Formula & Symmetry & System & Theory & Valence band maximum below the vacuum level [eV] \\
\hline
orthorhombic lanthanum yttrium oxide & Pnma & (001) slab, film 5.8 angstroms in thickness & r2SCAN+D3(BJ)-ATM & 5.42 \\
rubidium lutetium oxide (RbLuO2) & P63/mmc & (11-20) slab, film 6.8 angstroms in thickness & DFT-PBEsol & 3.01 \\
Br1 F2 K1 Pb1 & Cmcm & (100) slab, film 5.9 angstroms in thickness & DFT-HSE06 & 7.25 \\
actinium gallium fluoride (AcGaF6) & R-3m & (11-20) slab, film 3.6 angstroms in thickness & DFT-r2SCAN & 9.26 \\